First-principles data

Cr15Co intermetallic (#221) was studied in PBEsol (remark: doubtful), where its average DOS within approximately ±0.4 eV of the Fermi level equals 0.835 states/eV per atom, its spin polarization P close to the Fermi level equals 13.37 % and its maximum site-projected spin moment equals 0.972 μB. Within r²SCAN+SOC, NbVSb4 (Cm) is found to have an average DOS within approximately ±0.4 eV of the Fermi level of 0.308 states/eV per atom. A neutral native Sc interstitial in scandium platinum aluminum silicide (Sc2Pt4AlSi3) (#115) (calculated in a cell of 40 atoms) was studied in r2SCAN, where its average DOS within approximately ±0.4 eV of the Fermi level equals 0.485 states/eV per atom. Ti8Si2CN3 (#8) was studied in LDA, where its average DOS within approximately ±0.4 eV of the Fermi level equals 0.478 states/eV per atom and its alloy formation enthalpy from the Cmcm parent compounds Ti4SiN2 and Ti4SiC2 equals -6.797 meV/atom. Within WC, hafnium nitride (Hf3N) (#182) is found to have an average DOS within approximately ±0.4 eV of the Fermi level of 0.549 states/eV per atom. Pd2Sr2Si3Ge3 (#5) was studied in HSE06, where its average DOS within approximately ±0.4 eV of the Fermi level equals 0.283 states/eV per atom. A neutral vacant Au site in Ti5VAu2 intermetallic (#115) (calculated in a cell of 32 atoms) was studied in vdW-DF-C09, where its average DOS within approximately ±0.4 eV of the Fermi level equals 1.121 states/eV per atom, its spin polarization P close to the Fermi level equals -0.52 %, its total magnetization of the cell equals 1.107 μB and its maximum site-projected spin moment equals 0.778 μB. Within HSEsol, a neutral Mo vacancy in Ta2WMo (F-43m) (32-atom cell) is found to have an average DOS within approximately ±0.4 eV of the Fermi level of 0.679 states/eV per atom.